Q: What does RPBE give for Mn at the Mo/β-Si3N4 coincidence phase boundary, (110) plane of Mo against (0001) plane of β-Si3N4 (1.05 nm² of interface per solute atom, surface cell ratio 15:2, relative rotation 19.5°, residual Si3N4 strain 3.6% / 1.5%) (remark: the same calculation in r2SCAN missed its lab check; an idealized interface, with no sites tried inside the Si3N4; the fracture surfaces are metastable)?
A: The Rice-Wang change in cleavage work per impurity atom (negative when embrittling), impurity left on the Mo side of the cleaved interface is 0.16 eV.

Task: estimate the rev-vdW-DF2 on r2SCAN+rVV10 geometries result for atomic Kr (one atom) on free-standing graphene with a single-ring hexavacancy lined by 6 N atoms in place of its rim carbons (remark: r2SCAN+rVV10 missed its lab check on the few such cases measured; partly strain, at r2SCAN+rVV10's lattice constant).
Answer: energy at the translocation transition state relative to the isolated gas species and membrane 1.22 eV and activation energy for permeation from the physisorbed state 1.39 eV

Q: What does ωB97M-V without VV10//ωB97X-D3(BJ) give for gaseous Te(tBu) (name: (tert-butyl)tellurium)?
A: The μ is 1.57 D.

Task: estimate the HSE06 on r2SCAN geometries result for an O atom (bonded to 1 In and 2 Ga at 1.84 to 2.23 Å) in InGaZnO4 (amorphous, low density, 5.53 g/cm³) (pristine structure from quench run 4) (remark: such values missed their lab check; a learned potential made the glass; the sign means little, as η is near 1).
Answer: nuclear quadrupole coupling constant C_Q of ¹⁷O 5.31 MHz

Task: estimate the PBEsol (partly with r2SCAN force constants) + T-matrix result for Co incorporated on the C sublattice in 4H-SiC (polytype 4H, site C(k), defect charge -1, Co off-site after relaxation, similar to interstitial + adjacent vacancy) (remark: not checked against measurements; the defect's scattering is probably a little low; a weak resonance can come from the cell's size; from a small supercell, whose images affect the defect strongly).
Answer: resonance frequency for phonon scattering 4.6 THz

Task: estimate the LC-ωPBE-D3(BJ)/SMD//B3LYP-D4 result for the aqueous cleavage of the Si-O bond of Si(CH3)(OH)2-OSi(OH)3 (a cluster model of a low-k organosilicate) by HF2⁻ (3 further explicit waters, etchant at 1 mol/L, associative path) (remark: this method missed its lab check; in ωB97M-V/SMD it lies below a neighboring minimum, so is no barrier from that side).
Answer: ΔG‡(TS2, H transfer) measured from the separated reactants at 25 °C 49.8 kJ mol⁻¹

Task: estimate the r2SCAN+rVV10 result for the reaction Si-H* + SiCl4 → Si-SiCl3* + HCl on Si(110), with one H on each top Si atom (1.25 nm² cell) (remark: this method missed its lab check on barriers).
Answer: surface reaction barrier starting from the adsorbed state 2.80 eV and transition-state energy relative to the separated reactants 2.50 eV

Q: What does r2SCAN+rVV10 with HSE06 band edges give for F incorporated on the Se sublattice in cadmoselite (CdSe) (optimal growth conditions for doping, F at -3.8 eV and Se at -1.45 eV on a chemical-potential scale where the pure elements are 0) (remark: not checked against measurements)?
A: The formation energy E_f of the defect with charge +1 for a Fermi level at the top of the valence band is -0.10 eV, the formation energy E_f of the defect with charge -1 for a Fermi level at the top of the valence band is 3.17 eV and the defect formation enthalpy with the Fermi energy at midgap is 0.69 eV.